DFT results

compound & symmetry & case & method & remark & result \\
\hline
Hf2ZrTiTe8 & - & sheet & r²SCAN+SOC & - & work function Φ 4.90 eV \\
B$_4$NP$_2$As(0 1 0) & Cm, No. 8 & 6.1 Å film & PBEsol & - & CBM depth below vacuum 4.56 eV \\
Ca3Mg3In2Ga & - & (10-10) film, about 14 Å thick (on the ordered crystal's own axes) & r2SCAN & doubtful & DOS within ~0.2 eV of E$_F$ 0.537 states/eV per atom \\
FePt2Ga & I4/mmm & neutral Pt vacancy, 32-atom cell, from the pure elements & PET-OMat-S (machine-learned potential) & - & energy of formation 1.49 eV \\
PdK$_2$F$_3$Cl & Amm2, No. 38 & - & HSE06 & doubtful & calculated widest gap in the density of states around E$_F$ 3.340 eV \\
MgSc4PtCu2 & R-3m & (10-10) surface, 6.7 Å film & PBEsol & - & DOS within ~0.2 eV of E$_F$ 0.909 states/eV per atom \\
rutile SnO$_2$ & P4$_2$/mnm, No. 136 & Ti at the Sn position ($\mathrm{Ti_{Sn}}$), 1 in 8 & HSE06 & - & lattice parameter along the a axis 4.734 Å; lattice parameter c 3.161 Å; mean distance between the dopant and its 6 nearest neighbours 1.978 Å; ΔV$_{atom}$/V$_{atom}$ -1.761 % \\
ordered Cd$_{0.5}$Hg$_{0.25}$Zn$_{0.25}$S & Pmm2, No. 25 & - & HSE06 & - & calculated widest gap in the density of states around E$_F$ 1.729 eV; calculated occupied-unoccupied gap 1.729 eV \\